Calculated properties

* adsorbed ClF3 on fluorinated monoclinic-phase HfO2(001) with a bridging F density of 7.6 nm⁻², coverage 0.95 per nm², reacted: split into F2Cl (on O) and F (on Hf), 1 Cl-F bond opened: HSE06-D3//r2SCAN+rVV10 (remark: not checked against measurements; one of several forms of this termination; the surface is metastable, as it has a lower form; other products may be lower) reactive adsorption energy from the gas (negative if exothermic) -1.63 eV
* amorphous InGaZnO4 with a low mass density of 4.75 g cm⁻³, H atom (neighbours Ga at 1.61 Å (which has 3 O), Zn at 1.74 Å (3 O); nearest O at 2.77 and 2.81 Å) at an O vacancy holding one H (charge 0; as H on metal; the missing O was bonded to 1 Ga and 3 Zn; nearest metals Ga at 1.6 Å, Zn at 1.8 Å, Zn at 2.2 Å, Zn at 3.7 Å and Zn at 3.8 Å): DFT-r2SCAN (remark: a learned potential made the glass; this form is never the stable one in HSE06) net s spin on the atom (in its PAW sphere) 0.001 electrons
* Langmuir–Hinshelwood step MoO2Br2* + Si* → MoO2Br* + SiBr* on the (110) surface of Mo precovered with 10.7 Si per nm², 1.12 nm² cell: harmonic transition-state theory on RPBE//rev-vdW-DF2 (remark: an adsorbed state may be short-lived; the surface itself rearranges; only an estimate, as no saddle converged; may be too fast, as any rise to the separated fragments isn't counted) log10 of the forward rate constant in s⁻¹ (200 °C, per site at unit coverages) 3.8, log10 of the forward rate constant in s⁻¹ (300 °C, per site at unit coverages) 5.2, log10 of the forward rate constant in s⁻¹ (400 °C, per site at unit coverages) 6.1
* tetragonal polymorph of HfO2 (P42/nmc) with 6.25% of its cation sites taken by La and 6.25% by Ta, stress-free, one quasi-random Hf28La2Ta2O64 cell: DFT-PBEsol (remark: not checked against measurements; the tetragonal cell is distorted, and is tetragonal only on average) shortest edge of the pseudocubic cell 5.100 Å, middle edge of the pseudocubic cell 5.105 Å, longest edge of the pseudocubic cell 5.184 Å
* step SiI3N(C(CH3)(NCH(CH3)2))(CH(CH3)2)(ad) → MeC(NiPr)2(ad) + SiI3(ad) at the Ni-terminated (100) face of δ-phase Ni2Si (axis convention b < a < c), iPr-amd: N,N'-diisopropylacetamidinate: optB88-vdW//rev-vdW-DF2 (remark: not checked against measurements; a lower, chelated state may have been missed) reaction energy (each species adsorbed separately) -1.86 eV
* polar orthorhombic Pca21 phase of HfO2 in which aluminum replaces 12.5% of the cations, filling consecutive cation planes normal to c one at a time, and 3.12% of the oxygen atoms are removed for charge balance, stress-free, Hf28Al4O62 cell, uniform polarization reversal with oxygen crossing the cation planes, through Pbcm: DFT-PBEsol (remark: the same calculation in r2SCAN+rVV10 missed its lab check; real films switch at far lower fields) intrinsic coercive field from the path's steepest slope (forward) 13.3 MV/cm, intrinsic coercive field from the path's steepest slope (backward) 13.3 MV/cm
* an intermediate of the gas-phase ligand exchange TaBr5 + Al(CH3)3 → Ta(CH3)Br4 + Al(CH3)2Br, singlet, with both the old and the new bonds: ωB97M-V//ωB97X-D3(BJ) (remark: not checked against measurements) enthalpy at 298 K relative to the separated reactants -76.5 kJ/mol
* 4H-silicon carbide, N_i, 4H polytype, charge -1, C1 symmetry, local vibrational mode: the 2nd highest of 2: DFT-r2SCAN (remark: may lie within the host's longitudinal optical band) harmonic wavenumber 988 cm-1, harmonic wavenumber (¹⁵N in place of ¹⁴N at the defect's N) 981 cm-1, harmonic wavenumber (¹³C in place of ¹²C at a C 1.44 Å from the defect's N) 975 cm-1